{"compound": "CuNbPtS4(110)", "space_group": "I-4, #82", "method": "r2SCAN", "surface formation energy [J m-2]": 0.43}
{"compound": "SrMn2GaGe(001)", "space_group": "I4mm, #107", "method": "r2SCAN", "surface formation energy [J m-2]": 1.16}
{"compound": "CsBiMn4Te3(110)", "space_group": "Amm2, #38", "method": "r2SCAN+rVV10", "surface formation energy [J m-2]": 0.55}
{"compound": "La2MgGeO6(01-12)", "space_group": "R3, #146", "method": "r2SCAN+U", "remark": "may be polar", "surface formation energy [J m-2]": 1.55}
{"compound": "Ba5Sc2Ru2O13(010)", "space_group": "Cmcm, #63", "method": "r2SCAN", "surface formation energy [J m-2]": 0.48}
{"compound": "GdRuO4", "space_group": "P-1", "system": "(001) surface", "method": "r2SCAN", "surface formation energy [J m-2]": 1.13}
{"compound": "KMgH3", "space_group": "Pm-3m", "system": "(211) surface", "method": "r2SCAN", "surface formation energy [J m-2]": 0.54}
{"compound": "Ni2Pd3(001)", "space_group": "I4/mmm, #139", "method": "r2SCAN", "surface formation energy [J m-2]": 1.67}
{"compound": "Be9BO9N(010)", "space_group": "Pmm2, #25", "method": "r2SCAN", "surface formation energy [J m-2]": 1.48}
{"compound": "Be4P2S(116)", "space_group": "P4_2/nmc, #137", "method": "r2SCAN+rVV10", "surface formation energy [J m-2]": 0.91}
{"compound": "LaNiO3(11-20)", "space_group": "R-3c, #167", "method": "r2SCAN", "surface formation energy [J m-2]": 1.29}
{"compound": "Cs3GeTeS3(11-1)", "space_group": "C2/m, #12", "method": "r2SCAN", "surface formation energy [J m-2]": 0.13}
{"compound": "MnFe2IrB2(118)", "space_group": "I4_1md, #109", "method": "r2SCAN", "surface formation energy [J m-2]": 2.57}
{"compound": "Rb3TlI4", "space_group": "R-3m", "system": "(01-15) surface", "method": "r2SCAN+rVV10", "surface formation energy [J m-2]": 0.18}
{"compound": "AgCuAl2S4(010)", "space_group": "Pc, #7", "method": "r2SCAN", "surface formation energy [J m-2]": 0.59}
{"compound": "TiNbAs2(10-1)", "space_group": "P2_1/m, #11", "method": "r2SCAN", "surface formation energy [J m-2]": 1.35}
{"compound": "TlAgS2(213)", "space_group": "I-4m2, #119", "method": "r2SCAN", "surface formation energy [J m-2]": 0.21}
{"compound": "Ta14NbRh", "space_group": "Cmmm", "system": "(111) surface", "method": "r2SCAN", "surface formation energy [J m-2]": 2.58}
{"compound": "Mn2(CN2)S2(001)", "space_group": "C2/m, #12", "method": "r2SCAN+rVV10", "surface formation energy [J m-2]": 0.15}
{"compound": "Li2CdGe(331)", "space_group": "Fm-3m, #225", "method": "r2SCAN+D4", "surface formation energy [J m-2]": 0.76}
{"compound": "ScAlO3(01-12)", "space_group": "R3c, #161", "method": "r2SCAN", "surface formation energy [J m-2]": 1.64}
{"compound": "Ag3VO4(010)", "space_group": "Pmn2_1, #31", "method": "r2SCAN", "surface formation energy [J m-2]": 0.33}
{"compound": "Al3CrO6(01-15)", "space_group": "R32, #155", "method": "r2SCAN+U", "surface formation energy [J m-2]": 2.11}
{"compound": "MnFeTe2(011)", "space_group": "Pmma, #51", "method": "r2SCAN+rVV10", "surface formation energy [J m-2]": 0.39}
{"compound": "Hf4VC3P2(10-12)", "space_group": "P-3m1, #164", "method": "r2SCAN", "surface formation energy [J m-2]": 1.77}
{"compound": "TiFe4ZnSi2", "space_group": "P4/mmm", "system": "(100) surface", "method": "r2SCAN", "surface formation energy [J m-2]": 1.96}
{"compound": "Zn6In3GaAl2S15(11-20)", "space_group": "P31m, #157", "method": "r2SCAN+rVV10", "surface formation energy [J m-2]": 0.64}
{"compound": "NaLiRuNbO6(100)", "space_group": "Pc, #7", "method": "r2SCAN", "remark": "may be polar", "surface formation energy [J m-2]": 0.80}
{"compound": "Ni2Pd4In(001)", "space_group": "Cmmm, #65", "method": "PBEsol", "surface formation energy [J m-2]": 1.79}
{"compound": "Mn3B2", "space_group": "Cmmm", "system": "(101) surface", "method": "r2SCAN", "surface formation energy [J m-2]": 2.28}
{"compound": "Ba2Fe3PdAs4(010)", "space_group": "Ibam, #72", "method": "r2SCAN", "surface formation energy [J m-2]": 0.73}
{"compound": "CuCr4VS8", "space_group": "Pmma", "system": "(010) surface", "method": "r2SCAN", "remark": "may be polar", "surface formation energy [J m-2]": 0.94}